DFT results

Task: estimate the r²SCAN result for Pb2AgLiI6 (R3, rhombohedral) (at 2 GPa).
Answer: static permittivity 16

Task: estimate the GGA-PBEsol result for CuAgB2S2Se2 (C2) (+0.8% biaxial strain in the (010) plane).
Answer: static permittivity 11

Q: What does GGA-PBEsol give for Zn4CaS5 (I-4m2, tetragonal)?
A: The static permittivity is 9.

Q: What does GGA-PBEsol give for BaCaPCl (R3m)?
A: The static permittivity is 16.

Q: What does r2SCAN+D3(BJ)-ATM give for ordered CdGe0.5Si0.5N2 (I-4, tetragonal) (on the lattice of Zn2GeSiN4)?
A: The static permittivity is 9.

Q: What does GGA-PBEsol give for AgYO2 (P63/mmc, hexagonal) (at 4 GPa)?
A: The static permittivity is 10.

Q: What does GGA-PBEsol give for MgCN2 (R-3m)?
A: The static permittivity is 8.

Task: estimate the r2SCAN+D3(BJ) result for Ac2SeSBr2 (P-4m2).
Answer: static permittivity 12

Task: estimate the GGA-PBEsol result for Au2SbAsS4 (P1) (-1% biaxial strain in the (010) plane) (remark: doubtful).
Answer: static permittivity 21

Q: What does r²SCAN give for NiPtTi2Ge2 (R3m, rhombohedral) (+1% uniaxial strain along [0001])?
A: The static permittivity is 25.

Task: estimate the GGA-PBEsol result for ThAg2Rb2O4 (C2/m, monoclinic).
Answer: static permittivity 11

Q: What does GGA-PBEsol give for VZnCuO4 (Cmcm, orthorhombic)?
A: The static permittivity is 17.

Q: What does r²SCAN give for AuAg2RbS2 (C2/m, monoclinic) (+1.6% biaxial strain in the (010) plane, other dimensions held)?
A: The static permittivity is 8.

Task: estimate the r²SCAN result for Ga2O3 (Pbcn).
Answer: static permittivity 16
In experiments on Ga2O3 (C2/m), the static permittivity is 10 (approximate).

Task: estimate the GGA-PBEsol result for Ca2MgTeO6 (C2/m).
Answer: static permittivity 18

Q: What does r²SCAN give for ilmenite-type zinc metagermanate (R-3, rhombohedral)?
A: The static permittivity is 14.